DFT results

Compound  Symmetry  System  Functional  Remark  Result
breakdown of CCN already adsorbed on platinum (111) into CN* and adsorbed C  -  -  r²SCAN+rVV10//rev-vdW-DF2  not checked against measurements  reaction energy with each species adsorbed separately -0.02 eV
indium gallium oxide (amorphous, 1 In per 1 Ga)  -  In atom (neighbours O at 2.15, 2.15, 2.16, 2.19, 2.25 and 2.27 Å; nearest metal Ga at 3.24 Å; 3.62 Å from the defect) at an O vacancy with one H 3.4 Å away (charge 0; as H on metal; the missing O was bonded to 3 In and 1 Ga; the metals nearest to the vacant site are In at 1.6 Å, Ga at 2.2 Å, In at 2.3 Å, In at 3.3 Å and Ga at 3.6 Å)  r2SCAN  not checked against measurements; a learned potential made the glass; this method's Ga and In couplings were 30 to 70% too small in two measured radicals; the isotropic part lacks core polarization; this form is never the stable one in HSE06  ¹¹⁵In isotropic hyperfine coupling constant 36.0 MHz; A_min(¹¹⁵In) (hyperfine principal value of smallest magnitude) 33.9 MHz; ¹¹⁵In hyperfine coupling tensor principal component (intermediate in magnitude) 34.0 MHz; ¹¹⁵In A-tensor principal value (largest by absolute value) 40.1 MHz
As dangling bond (backed by two Ga and one In) with O in place of the As near the interface of Al2O3 on In0.5Ga0.5As(110)  -  1.0 Å into the In0.5Ga0.5As from interface 2, the lower (110) face of In0.5Ga0.5As against Al2O3  HSE06  one site in one model  total spin magnetisation in charge state 0 0.00 Bohr magnetons; O–Ga bond length, the shortest bond of the O atom, in charge state 0 1.795 Å; Q(O) from IAO analysis, charge state 0 -0.82 e
ZrO2  Pca21  Zn on Zr's site  DD-RSH-CAM  -  highest stable charge state 2 e; lowest charge state that is stable -2 e
NbSi2  P6222  Mg migration by the vacancy mechanism, on Si's site, paired with a vacancy of Si  optB86b-vdW on r²SCAN geometries  not checked against measurements  impurity–vacancy binding energy (positive if attractive) 0.13 eV
amorphous multicomponent oxide with In, Ga and Zn cations in a mole ratio of 3:2:1  -  O atom (bonded to 2 In and 1 Ga; to 2 In, 1 Ga and 1 Zn without the defect; 2.59 Å from the defect) at an O vacancy holding one H (charge -1; as H on metal; the missing O was bonded to 1 In, 1 Ga and 1 Zn; nearest metals In at 1.7 Å, Ga at 1.8 Å, Ga at 2.7 Å, Ga at 3.1 Å and In at 3.7 Å)  r2SCAN  not checked against measurements; a learned potential made the glass; metals trap two of the electrons, and in HSE06 such forms are almost never as stable as charge +1; includes a lasting rearrangement of the glass; without the cell's charged background, about 0.2 eV higher per unit of positive charge; with the core hole its sign may differ  O 1s BE shift (initial state only) vs. mean O BE of the defect-free film -0.37 eV; O 1s binding energy shift without final-state effects, relative to the same atom in the absence of the defect -0.40 eV
bare MgO(100) slab  -  one impact of a neutral 25 eV Ar atom, incident along the normal, aimed at a point 0.1 Å from the highest atom, which is O, on a line that passes 0.09 Å from O at the top and 0.10 Å from Mg 2.1 Å below the top, slab at 0 K, depths below the host's highest atom, negative above it  r²SCAN molecular dynamics  one trajectory, not a mean  shortest projectile–atom distance in the 1.2 fs snapshot 3.52 Å; shortest projectile–atom distance in the 7.1 fs snapshot 2.87 Å; shortest projectile–atom distance in the 13.1 fs snapshot 2.24 Å; shortest projectile–atom distance in the 19.4 fs snapshot 1.72 Å; shortest projectile–atom distance in the 22.4 fs snapshot 1.63 Å; shortest projectile–atom distance in the 30 fs snapshot 1.82 Å
Si₃N₄/Si(001) stack  -  N atom (bonded to 3 Si at 1.72 to 1.94 Å; 2.5 Å from the defect's centre; 0.8 Å into the amorphous Si3N4 from the interface) at interstitial H (charge -1; 1.0 Å into the Si from the interface) in a stack  HSE06 ΔSCF  atoms' shifts narrowly missed their lab check; one small model of the interface  N 1s binding energy shift relative to the average inside the defect-free amorphous Si₃N₄ -1.43 eV
added Ga atom in a-Y₂O₃  -  charge +3, mean over cells  r2SCAN  not checked against measurements; a learned potential made the glass  Em (10 Å, from lowest-energy site) 4.28 eV
initially bare Au(100), after adsorbing 3.0 Cl per nm²  -  reaction HCl(g) → Cl(surface) + 1/2 H2(g), 1.34 nm² cell  RPBE//r²SCAN+rVV10  r2SCAN+rVV10 missed its lab check  average ΔE of reaction over the coverage range from zero to the present coverage 0.06 eV
Zn₂SiO₄ glass  -  reaction Si-O + H2 → Si-H + H-O of one molecule with one Si-O bond, at one 1.6 Å bond picked as typical, with the attacked Si bonded to 4 O, and the leaving O to 1 Si and 2 Zn at angles of 96° and 149° to the bond  rev-vdW-DF2 on r²SCAN+rVV10 geometries  barely checked against measurements; a learned potential made the glass; other bonds change too; probably about 0.2 eV too low, to judge by coupled cluster on molecules; the search is unsure in glasses with a metal; reducing the cations instead may be far more favourable; the attacked bond doesn't fully break  saddle-point energy (isolated molecule + pristine glass taken as zero) 1.74 eV; activation energy Ea from the lowest-energy pre-reaction state at the bond 1.55 eV
clean β-Ga₂O₃(010) surface  -  surface Ga atom (bonded to 3 O, and to F of the adsorbate; 0.1 Å above the adsorbate-free surface's top heavy atom) beside reacted WF6 (split into F5W (on Ga and O) and F (on Ga)), coverage 0.73 per nm²  PBEsol ΔSCF on r²SCAN+rVV10 geometries  its lab check passed, but had no case like this; the surface is metastable, as it has a lower form; other products may be lower  Ga 2p3/2 binding energy shift relative to the substrate peak -0.57 eV